| crystal | space group | case | method | result | expt. |
|---|---|---|---|---|---|
| tetragonal GaInMn₆C₂ | #123 | - | PBE | lattice constant a 3.855 Å; lattice constant c 7.852 Å; density 7.660 g/cm³; mean distance to the nearest neighbour 2.088 Å | - |
| trigonal AlMnNaF₆ | #150 | - | PBE+U | lattice constant a 8.927 Å; lattice constant c 4.889 Å | - |
| β-quartz SiO₂ | - | (112̄0) in-plane biaxial strain of +3% | LDA | lattice constant a 5.117 Å; lattice constant c 5.695 Å; density 2.394 g/cm³; mean distance to the nearest neighbour 1.615 Å; shortest distance from Si to its first shell of neighbours 1.610 Å; longest distance from Si to its first shell of neighbours 1.620 Å | unstrained SiO2 (high quartz (hexagonal), P6222): a = 5.01, c = 5.47 Å (high-temperature form); unstrained SiO2 (β-quartz, P6222): density = 2.53 g/cm³ (high-temperature form) |
| rhombohedral FeBiO₃ | #161 | - | PBE | lattice constant a 5.619 Å; lattice constant c 14.01 Å; density 8.135 g/cm³; mean distance to the nearest neighbour 2.026 Å; shortest distance from O to its first shell of neighbours 1.955 Å; longest distance from O to its first shell of neighbours 2.489 Å | a = 5.563, c = 13.829 Å (rhombohedral, ceramic, X-ray diffraction), density = 8.33 g/cm³ (rhombohedral R3c, powder, X-ray density, XRD Rietveld) |